First-principles data

Compound & Symmetry & Case & Theory & Remark & Result \\
\hline
tetragonal rutile SnO₂ & - & complex of a N substitutional on O and an O vacancy defect, in the lowest-energy configuration along its migration path & r2SCAN & a rival form or path lies close; not checked against measurements & ΔV_rel (q = +1, EF = EV) 3.0 Å³; V_rel (q = +1, EF = CBM) 11.6 Å³ \\
beta-Ga₂O₃ & No. 12 & oxygen divacancy, most stable configuration of each charge state & HSE06 & not checked against measurements & relaxation volume in charge state 0 -4.9 Å³; formation energy sensitivity to equibiaxial tensile strain in the (001) plane for the defect with charge 0, ∂E_form/∂ε 171 meV/%; formation energy change per unit tensile strain under [100] uniaxial stress, defect charge 0 -85 meV/% \\
hcp Ru & - & Si–vacancy pair, in the lowest-energy configuration along its migration path & r2SCAN & a rival form or path lies close; the same calculation in PBEsol missed its lab check & trace of the relaxation volume tensor -5.0 Å³ \\
zinc blende Si₀.₅Ge₀.₅ & No. 216 & C substitutional on Si, chemically ordered alloy, most stable configuration at every charge state & DD-r2SCAN & the same atoms are lower as another defect; not checked against measurements & relaxation volume in charge state 0 -22.1 Å³; formation energy sensitivity to equibiaxial tensile strain in the (001) plane for the defect with charge 0, ∂E_form/∂ε 156 meV/%; formation energy change per unit tensile strain under [110] uniaxial stress, defect charge 0 75 meV/% \\
diamond-cubic Ge & Fd-3m & Zr on Ge's site, in its lowest form at each charge & DD-r2SCAN & - & relaxation volume in charge state 0 6.4 Å³; formation energy sensitivity to equibiaxial tensile strain in the (001) plane for the defect with charge 0, ∂E_form/∂ε -38 meV/%; strain derivative of the defect formation energy for uniaxial stress along [110] (tensile strain positive), charge state 0, minimum over defect orientations -70 meV/%; dE_f/dε for uniaxial stress ∥ [110] (ε > 0 in tension, q = 0, max. over orientations) 32 meV/% \\
PtSi & No. 62 & nitrogen displaced off-center from the platinum lattice site & PBEsol & the crystal distorts easily, so it may depend on the cell & Ω_rel (supercell size: 192 sites) -2.6 Å³; shortest defect–Si distance 1.73 angstrom; N defect-atom offset from the site center, Δr 1.23 angstrom; Bader net charge of the nitrogen atom forming the defect -2.28 e \\
MgO & Fm-3m & Li on Mg's site next to a vacancy of O, in its lowest form at each charge & HSE06 & not checked against measurements & ΔV_rel (q = +1, EF = EV) 2.7 Å³; V_rel (q = +1, EF = CBM) 13.1 Å³; min. slope of formation energy vs. (001) biaxial tensile strain across orientational variants of the defect, q = +1, EF = VBM -63 meV/%; maximum dE_f/dε over defect orientations for biaxial tensile strain in the (001) plane, q = +1, EF at the VBM -26 meV/%; minimum ∂E_form/∂ε over orientations, uniaxial tension along [110] with lateral relaxation, charge state +1, Fermi level at Ev -30 meV/%; maximum strain derivative of the defect formation energy over orientations, uniaxial tension along [110], charge state +1, Fermi level at the VBM -13 meV/% \\
Ag & No. 225 & substitutional Mn & RPBE & the same calculation in PBEsol missed its lab check & trace of the relaxation volume tensor -2.4 Å³; dE_f/dε for biaxial strain in the (111) plane, tension positive 13 meV/%; dE_f/dε (uniaxial stress ∥ [100], tensile ε > 0) 2 meV/% \\
ferroelectric orthorhombic HfO₂ & - & complex of an Al substitutional on Hf and an interstitial H atom, most stable configuration of each charge state & r2SCAN & not checked against measurements & relaxation volume in charge state 0 -0.8 Å³; formation energy sensitivity to equibiaxial tensile strain in the (001) plane for the defect with charge 0, ∂E_form/∂ε 33 meV/%; formation energy change per unit tensile strain under [100] uniaxial stress, defect charge 0 -56 meV/% \\
orthorhombic NiSi & No. 62 & complex of a Pt substitutional on Ni and a Ni vacancy defect, in the lowest-energy configuration along its migration path & RPBE & a rival form or path lies close; not checked against measurements & trace of the relaxation volume tensor 3.0 Å³ \\
rock salt TiN & - & complex of a Re substitutional on Ti and a Ti vacancy defect, in the lowest-energy configuration along its migration path & PBEsol & a rival form or path lies close; not checked against measurements & trace of the relaxation volume tensor -2.4 Å³ \\
argutite (GeO₂) & - & Ag substitutional on Ge, most stable configuration of each charge state & r2SCAN & not checked against measurements & relaxation volume in charge state 0 8.5 Å³ \\